Simulation summary

Ru₅Nb₂Ti₃ (P-1), Zr_Nb center, 1 in 6 by HSE06 => density of electronic states g(E) within roughly 0.4 eV on either side of the Fermi level 0.365 states/eV per atom
Ru₃HfSc₂ (P-3m1) by BEEF-vdW => density of electronic states g(E) within roughly 0.4 eV on either side of the Fermi level 0.660 states/eV per atom
AlCuPdRh (F-43m), Pd_Cu× center, 32-atom cell by r²SCAN => density of electronic states g(E) within roughly 0.4 eV on either side of the Fermi level 0.432 states/eV per atom
Al₄AgCuCo₂ (C222) by r²SCAN => density of electronic states g(E) within roughly 0.4 eV on either side of the Fermi level 0.157 states/eV per atom, G_Hill 81.46 GPa, modulus of elasticity (Hill average) 208.2 GPa, energy relative to the composition-weighted average of CoCuAl₂ and CoAgAl₂ in their Cmme forms 12.05 meV atom⁻¹, Hill-averaged Poisson ratio 0.278, polycrystalline longitudinal sound velocity 6.441 km/s
Al₃Cu₂Ba (Cmcm), Zn_Cu center, 1 in 8 by HSE12 => density of electronic states g(E) within roughly 0.4 eV on either side of the Fermi level 0.195 states/eV per atom
B11 TiAu (P4/nmm), Fe substituting for Ti, 1 in 16 by GGA-PBEsol => density of electronic states g(E) within roughly 0.4 eV on either side of the Fermi level 0.674 states/eV per atom, spin polarization ratio near the Fermi energy 3.94 %, total magnetic moment per cell 2.296 μ_B, maximum local spin moment 2.422 μ_B
D022 Pd₃Nb, Ag_Pd center (site 1 of 2), 1 in 27 by GGA-PBEsol => density of electronic states g(E) within roughly 0.4 eV on either side of the Fermi level 0.504 states/eV per atom
Mg3Zr2 (R-3m) by LDA => density of electronic states g(E) within roughly 0.4 eV on either side of the Fermi level 0.766 states/eV per atom